* amorphous Al59Si22La19 oxide: r2SCAN+rVV10 (remark: a learned potential made the glass; this method failed its lab check; its conductivities tend to be low) κAF at 100 K 0.419 W/m·K, κAF at 150 K 0.607 W/m·K, κAF at 200 K 0.744 W/m·K, κAF at 250 K 0.842 W/m·K, κAF at 400 K 1.01 W/m·K, κAF at 500 K 1.06 W/m·K